Calculations on a NaBeAs(112̄0) slab [P6₃/mmc] (7.6 Å thick layer) with DFT (PBEsol) yield a surface energy of 0.9 J m-2.